Simulation summary

compound	space group	system	functional	remark	result
La3O4	P-3m1	-	DFT-r2SCAN	-	average volume per atom 19.4 Å³/atom
Cr3ZnN	P-4m2	(100) surface	DFT-r2SCAN	-	specific surface energy 1.59 J/m^2
RuLiGe	Cmcm	-	DFT-r2SCAN	-	logarithmic average phonon frequency ω_log in r2SCAN 18.9 meV; λ_ep⟨(ħω)²⟩ with the r²SCAN functional 157 meV²
BiPtSrCs3	Pmn2_1	-	r2SCAN+rVV10	-	ρ 5.89 g/cm3; E_coh 2.67 eV atom⁻¹
PdIn	P213	(100) surface	DFT-PBEsol	-	work function 4.37 eV
Fe4CaAs12	Im-3	double counting: fixed, bands: r2scan, kelvin: 600	r2SCAN+DMFT at 600 K with a fixed double counting, paramagnetic	-	band gap of the paramagnetic state from DMFT 0.0 eV; effective mass enhancement from dynamical mean-field theory 1.49
RuCaSiSe5	P2_1	-	DFT-r2SCAN	-	ρ 4.94 g/cm3; E_compound − E_competing phases 221 meV per atom; E_coh 3.96 eV atom⁻¹
Cu2Ag3F9	R-3c	-	DFT-r2SCAN	the magnetic order is undecided	largest site-resolved magnetic moment 1.11 μB; μ_0M 0.28 T; energy gain of the FM state over the most stable alternative spin configuration 0.0 meV per magnetic atom